PBE0-D3(BJ)/SMD//B3LYP-D4 predicts that the aqueous-phase germanium–silicon bond oxidation of Ge(SiH3)3-SiH3 (a model cluster for SiGe) with H2O2 as the oxidant and F⁻ present (3 further explicit waters, etchant at 1 mol/L, its parts already together, a third alternative to the lowest path found, multistep oxidation) (remark: this method missed its lab check; ωB97M-V's barriers for Ge and SiGe are far above those from measured etch rates) has a Gibbs free energy barrier at 25 °C (largest rise from the reactants or any preceding minimum) of 83.9 kJ mol⁻¹.

LC-ωPBE-D3(BJ)/SMD//B3LYP-D4 gives H3PO4-induced splitting of Si(OSiH3)2(OCH3)-OSiH3 (SiO2 model cluster) at its Si–O bond under aqueous conditions (explicit solvation by 3 further H2O, 1 mol dm⁻³ etchant, by an associative mechanism) (remark: this method missed its lab check; a lower path may exist) a Gibbs free energy barrier at 25 °C (largest rise from the reactants or any preceding minimum) of 71.1 kJ mol⁻¹ and a per-bond log10 TST rate (rate in s⁻¹) for 1 M etchant at T = 25 °C of 0.3.

LC-ωPBE-D3(BJ)/SMD//B3LYP-D4 gives HF attack on Ga(OH)2(H2O)–OSn(OH)3 with rupture of the Ga–O bond in aqueous solution (molecular model of indium, gallium, zinc or tin oxides such as IGZO or ITO) (microsolvated by 3 extra waters, 1 mol/L etchant, metal binds the entering ligand first) (remark: this method missed its lab check; the metal has fewer neighbors than in many solids, so may react far more easily than its film; the metal may hold too few waters; ωB97M-V's barriers on metals are below measured ones; forms with a further bridge, which can be much lower, were left out) a Gibbs free energy barrier at 25 °C (largest rise from the reactants or any preceding minimum) of 30.6 kJ mol⁻¹ and a per-bond log10 TST rate (rate in s⁻¹) for 1 M etchant at T = 25 °C of 7.4.

PBE0-D3(BJ)/SMD//B3LYP-D4 gives H3PO4-induced splitting of Si(OH)F2-OSiH3 (SiO2 model cluster) at its Si–O bond under aqueous conditions (explicit solvation by 6 further H2O, 1 mol dm⁻³ etchant, by an associative mechanism) (remark: this method missed its lab check) a Gibbs free energy barrier at 25 °C (largest rise from the reactants or any preceding minimum) of 52.0 kJ mol⁻¹ and a per-bond log10 TST rate (rate in s⁻¹) for 1 M etchant at T = 25 °C of 3.7.

ωB97M-V/SMD//B3LYP-D4 predicts that the reaction in water in which H2O2, acting with NH3, oxidizes the Ge–Si bond of Ge(SiH3)2(OH)-SiH3 (a molecular model of SiGe) (stepwise oxidation mechanism, with 3 additional explicit waters, etchant as a preformed complex at 1 M) (remark: this method missed its lab check; ωB97M-V's barriers for Ge and SiGe are far above those from measured etch rates) has a Gibbs free energy barrier at 25 °C (largest rise from the reactants or any preceding minimum) of 55.8 kJ mol⁻¹ and a log10 of the Eyring rate constant per bond (s⁻¹) at 25 °C and 1 M preassociated etchant of 3.0.

PBE0-D3(BJ)/SMD//B3LYP-D4 gives the aqueous reaction of the H2PO4⁻ ion with BF2-OSi(OH)3 (a model cluster for borosilicate glass) that breaks the B–O bond (explicit solvation by 3 further H2O, 1 mol dm⁻³ etchant, by an associative mechanism) (remark: this method missed its lab check; rough, as its top isn't a saddle) a Gibbs free energy barrier at 25 °C (largest rise from the reactants or any preceding minimum) of 72.6 kJ mol⁻¹ and a per-bond log10 TST rate (rate in s⁻¹) for 1 M etchant at T = 25 °C of 0.1.

LC-ωPBE-D3(BJ)/SMD//B3LYP-D4 gives the Si–N bond-breaking reaction of Si(NHSiH3)F2-NHSiH3 (a cluster representing silicon nitride) with F⁻ and NH4⁺ in water (1 M pre-complexed etchant, +3 explicit H2O, associative route) (remark: this method missed its lab check; a lower path may exist; ωB97M-V's Si-N barriers are far below those from measured etch rates) a Gibbs free energy barrier at 25 °C (largest rise from the reactants or any preceding minimum) of 53.2 kJ mol⁻¹ and a log10 of the Eyring rate constant per bond (s⁻¹) at 25 °C and 1 M preassociated etchant of 3.5.

ωB97M-V/C-PCM//B3LYP-D4 predicts that the aqueous cleavage of the Si-N bond of Si(OH)2-NH in the ring Si(OH)2NH(SiH2NH) (a cluster model of silicon nitride) by HF (3 further explicit waters, etchant at 1 mol/L, direct path with no adduct) (remark: this method missed its lab check; ωB97M-V's Si-N barriers are far below those from measured etch rates) has a Gibbs free energy barrier at 25 °C (largest rise from the reactants or any preceding minimum) of 26.3 kJ mol⁻¹ and a per-bond log10 TST rate (rate in s⁻¹) for 1 M etchant at T = 25 °C of 8.2.

r2SCAN-D4/SMD//B3LYP-D4 predicts that H3PO4-induced splitting of Zr(OH)3-OZr(OH)3 (ZrO2 model cluster) at its Zr–O bond under aqueous conditions (1 further explicit water, etchant at 1 mol/L, an alternative to the lowest path found, a path on which the metal first binds the new group) (remark: this method missed its lab check; the metal has fewer neighbors than in many solids, so may react far more easily than its film; the metal may hold too few waters; ωB97M-V's barriers on metals are below measured ones; forms with a further bridge, which can be much lower, were left out) has a Gibbs free energy barrier at 25 °C (largest rise from the reactants or any preceding minimum) of 53.3 kJ mol⁻¹.

r2SCAN-D4/SMD//B3LYP-D4 predicts that the aqueous cleavage of the Si-N bond of Si(NH2)(OH)2-NH2 (a cluster model of silicon nitride) by H2F3⁻ (3 further explicit waters, etchant at 1 mol/L, associative path) (remark: this method missed its lab check; ωB97M-V's Si-N barriers are far below those from measured etch rates) has a Gibbs free energy barrier at 25 °C (largest rise from the reactants or any preceding minimum) of 33.3 kJ mol⁻¹ and a per-bond log10 TST rate (rate in s⁻¹) for 1 M etchant at T = 25 °C of 7.0.

ωB97M-V/SMD//B3LYP-D4 gives the reaction in water in which H2O2, acting with HCl, oxidizes the Ge–Si bond of Ge(SiH3)(OH)2-SiH3 (a molecular model of SiGe) (3 further explicit waters, etchant at 1 mol/L, its parts already together, a second alternative to the lowest path found, multistep oxidation) (remark: this method missed its lab check; ωB97M-V's barriers for Ge and SiGe are far above those from measured etch rates) a Gibbs free energy barrier at 25 °C (largest rise from the reactants or any preceding minimum) of 91.8 kJ mol⁻¹.

LC-ωPBE-D3(BJ)/SMD//B3LYP-D4 gives the aqueous-phase hydrolysis of the Si-O linkage by H3O⁺ in the Si(OSiH3)(OH)2-OSiH3 cluster representing SiO2 (1 M etchant, 6 more waters treated explicitly, associative channel, distinct from the lowest-lying path found) (remark: this method missed its lab check; probably too high, as the hydronium must stay beside the bond) a Gibbs free energy barrier at 25 °C (largest rise from the reactants or any preceding minimum) of 82.0 kJ mol⁻¹.

LC-ωPBE-D3(BJ)/SMD//B3LYP-D4 gives Ge-H bond oxidation by aqueous HO2⁻ (SiGe cluster model GeH(SiH3)2-H) (etchant conc. 1 M, single-step oxidation, 3 added explicit H₂O) (remark: this method missed its lab check; ωB97M-V's barriers for Ge and SiGe are far above those from measured etch rates) a Gibbs free energy barrier at 25 °C (largest rise from the reactants or any preceding minimum) of 153.7 kJ mol⁻¹ and a per-bond log10 TST rate (rate in s⁻¹) for 1 M etchant at T = 25 °C of -14.1.

PBE0-D3(BJ)/SMD//B3LYP-D4 predicts that the breaking of the Si-O bond in a cluster model of SiO2, Si(OSiH3)(OH)2-OH, by H3PO4 with H3O⁺ participation in the aqueous phase (1 M pre-complexed etchant, +3 explicit H2O, associative route, alternative to the lowest route found) (remark: this method missed its lab check) has a Gibbs free energy barrier at 25 °C (largest rise from the reactants or any preceding minimum) of 67.8 kJ mol⁻¹.

ωB97M-V/SMD//B3LYP-D4 gives the aqueous cleavage of the Ge-Ge bond of GeH2(GeH3)-GeH3 (a cluster model of germanium) by F⁻ (6 further explicit waters, etchant at 1 mol/L, an alternative to the lowest path found, direct path with no adduct) (remark: this method missed its lab check; rough, as a constrained structure stands in for a saddle; ωB97M-V's barriers for Ge and SiGe are far above those from measured etch rates) a Gibbs free energy barrier at 25 °C (largest rise from the reactants or any preceding minimum) of 149.4 kJ mol⁻¹.

r2SCAN-D4/SMD//B3LYP-D4 predicts that the breaking of the Si-O bond in a cluster model of SiO2, SiF3-OSi(OH)3, by H3PO4 with H3O⁺ participation in the aqueous phase (1 M pre-complexed etchant, +3 explicit H2O, associative route, alternative to the lowest route found) (remark: this method missed its lab check) has a Gibbs free energy barrier at 25 °C (largest rise from the reactants or any preceding minimum) of 54.7 kJ mol⁻¹.

PBE0-D3(BJ)/SMD//B3LYP-D4 predicts that the breaking of the Si-O bond in a cluster model of SiO2, Si(OSiH3)(OH)F-OSiH3, by H3PO4 with H3O⁺ participation in the aqueous phase (1 M pre-complexed etchant, +3 explicit H2O, associative route) (remark: this method missed its lab check) has a Gibbs free energy barrier at 25 °C (largest rise from the reactants or any preceding minimum) of 67.8 kJ mol⁻¹ and a log10 of the Eyring rate constant per bond (s⁻¹) at 25 °C and 1 M preassociated etchant of 0.9.

ωB97M-V/C-PCM//B3LYP-D4 predicts that Al–N bond cleavage by aqueous HF in [Al(OH)3–NH2]⁻ (a cluster model of AlN in alkaline solution) (microsolvated by 3 extra waters, 1 mol/L etchant, metal binds the entering ligand first) (remark: this method missed its lab check; the metal has fewer neighbors than in many solids, so may react far more easily than its film; the metal may hold too few waters; ωB97M-V's barriers on metals are below measured ones) has a Gibbs free energy barrier at 25 °C (largest rise from the reactants or any preceding minimum) of 16.3 kJ mol⁻¹ and a per-bond log10 TST rate (rate in s⁻¹) for 1 M etchant at T = 25 °C of 9.9.

ωB97M-V/C-PCM//B3LYP-D4 gives the Si-C bond-breaking step in wet etching of low-k SiCOH (modeled by the Si(OH)3-CH3 cluster) by aqueous HF2⁻ (explicit solvation by 2 further H2O, 1 mol dm⁻³ etchant, by an associative mechanism) (remark: this method missed its lab check) a Gibbs free energy barrier at 25 °C (largest rise from the reactants or any preceding minimum) of 154.9 kJ mol⁻¹ and a per-bond log10 TST rate (rate in s⁻¹) for 1 M etchant at T = 25 °C of -14.3.

PBE0-D3(BJ)/SMD//B3LYP-D4 predicts that hydrolysis of the Si-O bond of a Si(CH2Cl)(CH3)2-OSiH3 model cluster (silylated oxide or low-k film) under acidic attack by H3O⁺ in aqueous solution (1 M etchant, +3 explicit H2O, direct reaction, no adduct formed) (remark: this method missed its lab check; probably too high, as the hydronium must stay beside the bond) has a Gibbs free energy barrier at 25 °C (largest rise from the reactants or any preceding minimum) of 101.2 kJ mol⁻¹ and a per-bond log10 TST rate (rate in s⁻¹) for 1 M etchant at T = 25 °C of -4.9.

ωB97M-V/SMD//B3LYP-D4 gives H3O⁺-mediated Si–N hydrolysis in the SiN_x cluster model Si(NH2)2(OH)-NHSiH3 in aqueous acid (explicit solvation by 2 further H2O, 1 mol dm⁻³ etchant, by an associative mechanism) (remark: this method missed its lab check; probably overstates the barrier, as another protonated group would leave first; ωB97M-V's Si-N barriers are far below those from measured etch rates) a Gibbs free energy barrier at 25 °C (largest rise from the reactants or any preceding minimum) of 60.5 kJ mol⁻¹ and a per-bond log10 TST rate (rate in s⁻¹) for 1 M etchant at T = 25 °C of 2.2.

r2SCAN-D4/SMD//B3LYP-D4 gives H3PO4-induced splitting of Sn(OH)2F-OSn(OH)3 (SnO2 model cluster) at its Sn–O bond under aqueous conditions (microsolvated by 3 extra waters, 1 mol/L etchant, metal binds the entering ligand first) (remark: this method missed its lab check; rough, as its top isn't a saddle; the metal has fewer neighbors than in many solids, so may react far more easily than its film; the metal may hold too few waters; ωB97M-V's barriers on metals are below measured ones; forms with a further bridge, which can be much lower, were left out) a Gibbs free energy barrier at 25 °C (largest rise from the reactants or any preceding minimum) of 61.3 kJ mol⁻¹ and a per-bond log10 TST rate (rate in s⁻¹) for 1 M etchant at T = 25 °C of 2.1.

PBE0-D3(BJ)/SMD//B3LYP-D4 predicts that the Zr-O bond-breaking reaction in wet etching of Zr silicate by aqueous HCl (cluster model ZrF3-OSi(OH)3) (3 additional explicit water molecules, 1 M preassociated etchant, incoming ligand binds to the metal first) (remark: this method missed its lab check; the metal has fewer neighbors than in many solids, so may react far more easily than its film; the metal may hold too few waters; ωB97M-V's barriers on metals are below measured ones; forms with a further bridge, which can be much lower, were left out) has a Gibbs free energy barrier at 25 °C (largest rise from the reactants or any preceding minimum) of 45.0 kJ mol⁻¹ and a log10 of the Eyring rate constant per bond (s⁻¹) at 25 °C and 1 M preassociated etchant of 4.9.

ωB97M-V/SMD//B3LYP-D4 gives the aqueous cleavage of the Si-Si bond of SiH2(NH2)-SiH3 (a cluster model of silicon-rich nitride) by water (extra explicit H2O: 3, medium: pure water, mechanism: associative) (remark: this method missed its lab check) a Gibbs free energy barrier at 25 °C (largest rise from the reactants or any preceding minimum) of 71.7 kJ mol⁻¹ and a log10 of the pseudo-first-order Eyring rate constant per bond in s⁻¹ at 25 °C in pure water of 0.2.